Compound	Space group	Theory	Result
PdInSb	P42/mmc	r²SCAN	states at Fermi level with spin-orbit coupling 0.32 per eV per atom
Ba2Pt4Sn3Bi	P-4m2	r²SCAN	states at Fermi level with spin-orbit coupling 0.52 per eV per atom
CaBe2Ge2-type ThNi2P2	-	r²SCAN	states at Fermi level with spin-orbit coupling 0.43 per eV per atom
La3IrAl3Sn2	P-62m	r²SCAN	states at Fermi level with spin-orbit coupling 0.28 per eV per atom
Y2ScPt2In3	Amm2	r²SCAN	states at Fermi level with spin-orbit coupling 0.50 per eV per atom
TeSe	I4/m	r²SCAN+rVV10	states at Fermi level with spin-orbit coupling 0.39 per eV per atom
Sr2PtSi3	P6/mmm	r²SCAN	states at Fermi level with spin-orbit coupling 0.39 per eV per atom
Ba2Pt6SnSb	C2/m	r²SCAN	states at Fermi level with spin-orbit coupling 0.43 per eV per atom
ScHfAg	Cmcm	r²SCAN	states at Fermi level with spin-orbit coupling 0.81 per eV per atom
WNi2Si3	Pmc21	r²SCAN	states at Fermi level with spin-orbit coupling 0.21 per eV per atom; cohesive energy with spin-orbit coupling 5.48 eV/atom
SnV4Te8	F-43m	r²SCAN+rVV10	states at Fermi level with spin-orbit coupling 0.38 per eV per atom
Hf2RuRh	Fm-3m	r²SCAN	states at Fermi level with spin-orbit coupling 0.75 per eV per atom; cohesive energy with spin-orbit coupling 6.71 eV/atom